crystal & symmetry & functional & result \\
\hline
lithium fluoroborate & Cmcm, No. 63 & r2SCAN0 & total magnetic moment per atom 0.00 Bohr magnetons per atom \\
Fe₁₂Th & P6/mmm, No. 191 & r²SCAN & mean atomic volume 13.5 Å³/atom \\
Ga₂La & I4₁/amd, No. 141 & r²SCAN & total magnetic moment per atom 0.00 Bohr magnetons per atom \\
barium tetrafluoroborate & C2/m, No. 12 & HSE & calculated minimum direct band gap 10.77 eV \\